Calculated properties

compound, system, method, remark, ionization potential [eV]
Ge2SSe, 2D form, r2SCAN, -, 4.30
Pt2SSe3, "2D form, both in-plane lattice constants changed by -2%", PBE, doubtful, 5.50
InS, "2D form, in the InSe lattice", HSEsol, -, 6.74
PbCl2, "sheet, on the lattice of PbBr2", r2SCAN, -, 7.54
PbSe, 2D form, LDA, -, 4.60
As4S3Te3, 2D form, PBEsol, -, 4.83
GeSb2S4, sheet, rev-vdW-DF2, doubtful, 6.19
SnSSe, 2D form, LDA, -, 6.28